When the reaction Mo(CO)6 → Mo(CO)5* + CO at a full inhibitor layer of 1,2,4-triazole (bound by triazole + NH2* → C2H2N3* + NH3; 3.4 per nm²) on amorphous Si3N4 with 4.3 NH2 and 4.3 NH per nm² (1.16 nm² cell) is calculated with optB88-vdW//r²SCAN+rVV10 (remark: not checked against measurements; its edge-sharing tetrahedra may be unusually reactive; one patch of a glass that a learned potential made; the slab has a lower form), the saddle-point energy relative to the isolated reactants is 0.94 eV, the barrier height measured from the adsorbed state is 1.74 eV, the inhibitor-induced shift in transition-state energy (inhibited minus uninhibited surface, each at its best site) is 0.51 eV, the ΔE, separated reactants → adsorbed products is 0.70 eV and the E(separated products) − E(separated reactants) is 0.88 eV.
We ran r²SCAN+rVV10 on pyridine adsorbed on bare rutile SnO2(110) (coverage 0.78 per nm², intact) and found that its net charge of the adsorbed species by Bader partitioning is 0.17 e and its VL shift upon adsorption is -1.45 eV.
We ran PBEsol on rescaled r²SCAN geometries on nitrogen in an interstitial position in Pd (palladium) (Fm-3m) (another low site, N next to 6 Pd, 1.96 Å from the nearest ideal Pd site) (remark: not checked against measurements; run without spin, though r2SCAN would give the crystal moments) and found that its energy above the r2SCAN ground-state configuration (N coordinated by 4 Pd, ZPE not included) is -0.16 eV.
When gaseous TeCl2 (name: tellurium dichloride) is calculated with ωB97M-V without VV10//ωB97X-D3(BJ), the permanent dipole moment (PDM) is 1.89 D.
When hydrolytic cleavage of the silicon–carbon bond of the low-k organosilicate model compound Si(OH)F2-CH3 by H3O⁺ in aqueous acid (3 further explicit waters, etchant at 1 mol/L, associative path) is calculated with ωB97M-V/C-PCM//B3LYP-D4 (remark: this method missed its lab check; probably too high, as the hydronium must stay beside the bond), the Gibbs free energy of activation ΔG‡ at 25 °C for the greatest climb from the reactants or any previously reached minimum is 197.3 kJ/mol and the log10 of the pseudo-first-order Eyring rate constant per bond in s⁻¹ at 25 °C and 1 mol/L etchant is -21.8.
We ran B2GP-PLYP-D3(BJ)//ωB97X-D3(BJ) on the gas-phase dissociative electron attachment e⁻ + TaO(OMe)2 → TaO(OMe) + OCH3⁻ (remark: not checked against measurements) and found that its minimum energy thermochemically required for the reaction at 0 K is 3.65 eV.
When free-standing TiO2 in the rutile structure (P42/mnm, (100) slab, thickness = 6 cation layers) (2×2 cell, with 3 × (O replaced by 2 F) on each face per 54 Å² cell) is calculated with r²SCAN+rVV10 (remark: not checked against measurements), the magnitude of the in-plane cation–anion polar displacement at the film center is 0.034 angstrom and the magnitude of the out-of-plane cation–anion polar displacement at the film center is 0.000 angstrom.
We ran PBEsol on r²SCAN+rVV10 geometries on a slab model of the orthorhombic Pca21 Hf0.5Zr0.5O2 (011) surface (free-standing, 6 cation layers) (polar axis c, Hf and Zr in alternate planes, with 3 H2O taken up on each face and 1 × (H⁺ taken off on the positive face and H⁺ added on the negative face) per 37 Å² cell) (remark: not checked against measurements; some molecules are loosely bound and turn easily; sensitive to the arrangement of H) and found that its vacuum level difference between the polar faces (positive minus negative) is -0.34 eV.